{"compound": "Ti3MgLa2Ca2O12", "space_group": "P1", "method": "HSE06", "formation enthalpy [eV atom⁻¹]": -3.3}
{"compound": "CaSrSi", "space_group": "Pnma", "method": "HSE06", "formation enthalpy [eV atom⁻¹]": -0.5}
{"compound": "Rh12Sr2Si7", "space_group": "P-6", "method": "r²SCAN", "formation enthalpy [eV atom⁻¹]": -0.9}
{"compound": "MnBO3", "space_group": "C2/c", "method": "r2SCAN+U", "formation enthalpy [eV atom⁻¹]": -2.3}
{"compound": "RuMn3", "space_group": "Fm-3m", "method": "r²SCAN", "formation enthalpy [eV atom⁻¹]": -0.1}
{"compound": "InZnAsSe", "space_group": "Pmn21", "method": "r2SCAN+rVV10", "formation enthalpy [eV atom⁻¹]": -0.6}
{"compound": "BiCaNa", "space_group": "P-62m", "method": "r²SCAN", "formation enthalpy [eV atom⁻¹]": -0.8}
{"compound": "Y3CBi", "space_group": "Cmmm", "method": "r²SCAN", "formation enthalpy [eV atom⁻¹]": -0.7}
{"compound": "K2Ba2O3", "space_group": "R-3m", "method": "r²SCAN", "formation enthalpy [eV atom⁻¹]": -2.0}
{"compound": "WSrN3", "space_group": "P1", "method": "r²SCAN", "formation enthalpy [eV atom⁻¹]": -0.8}
{"compound": "KBaBAs2O8", "space_group": "Cc", "method": "r²SCAN", "formation enthalpy [eV atom⁻¹]": -2.1}
{"compound": "rhombohedral dibismuth tritelluride", "space_group": "R-3m", "method": "r2SCAN+rVV10", "formation enthalpy [eV atom⁻¹]": -0.3, "lab value": "formation enthalpy = -77.4 kJ/mol (298 K)"}
{"compound": "BaBi2Ta2O9 (barium bismuth tantalate)", "space_group": "I4/mmm", "method": "r²SCAN", "formation enthalpy [eV atom⁻¹]": -2.6}
{"compound": "GdCsSe4", "space_group": "P4/nbm", "method": "r2SCAN+rVV10", "formation enthalpy [eV atom⁻¹]": -1.4}
{"compound": "Ag2SrLi2Sb2", "space_group": "R-3m", "method": "r²SCAN", "formation enthalpy [eV atom⁻¹]": -0.7}
{"compound": "Y4IrIn", "space_group": "F-43m", "method": "r²SCAN", "formation enthalpy [eV atom⁻¹]": -0.7}
{"compound": "SnBaLi2Te4", "space_group": "I-42m", "method": "r2SCAN+rVV10", "formation enthalpy [eV atom⁻¹]": -1.1}
{"compound": "Sc8InS4", "space_group": "I4/m", "method": "r²SCAN", "formation enthalpy [eV atom⁻¹]": -1.3}
{"compound": "Ni2O3 (nickelic oxide)", "space_group": "R-3c", "method": "r²SCAN", "formation enthalpy [eV atom⁻¹]": -1.1, "lab value": "Ni2O3 (phase not stated): formation enthalpy = -489.5 kJ/mol"}
{"compound": "GaAl3P4", "space_group": "P-43m", "method": "r2SCAN+rVV10", "formation enthalpy [eV atom⁻¹]": -0.7}
{"compound": "CuNiZr2", "space_group": "P21/m", "method": "r²SCAN", "formation enthalpy [eV atom⁻¹]": -0.3}
{"compound": "Al6NbZr", "space_group": "P4/mmm", "method": "r²SCAN", "formation enthalpy [eV atom⁻¹]": -0.5}
{"compound": "SnGa4Sb2Se", "space_group": "I-42m", "method": "HSE06", "formation enthalpy [eV atom⁻¹]": -0.3}
{"compound": "Zr2Ta2C3", "space_group": "C2/m", "method": "r²SCAN", "formation enthalpy [eV atom⁻¹]": -0.8}
{"compound": "TaSc2C2", "space_group": "P3m1", "method": "r²SCAN", "formation enthalpy [eV atom⁻¹]": -0.6}
{"compound": "InCo2Y2", "space_group": "Cmmm", "method": "r²SCAN", "formation enthalpy [eV atom⁻¹]": -0.3}
{"compound": "Ga2Mg2Te5", "space_group": "P-3m1", "method": "r2SCAN+rVV10", "formation enthalpy [eV atom⁻¹]": -0.6}
{"compound": "Th2Ge3Sb", "space_group": "Cmmm", "method": "r²SCAN", "formation enthalpy [eV atom⁻¹]": -0.7}
{"compound": "IrFeSrO6", "space_group": "P312", "method": "r²SCAN", "formation enthalpy [eV atom⁻¹]": -1.6}
{"compound": "DyAlO3", "space_group": "Pnma", "method": "r2SCAN+rVV10", "formation enthalpy [eV atom⁻¹]": -3.7, "lab value": "formation enthalpy = -1794.6 kJ/mol (perovskite, 298 K)"}
{"compound": "Aurivillius-phase BBN", "method": "r2SCAN+rVV10", "formation enthalpy [eV atom⁻¹]": -2.5}
{"compound": "Nb5InCa10O24", "space_group": "P-1", "method": "HSE06", "formation enthalpy [eV atom⁻¹]": -3.0}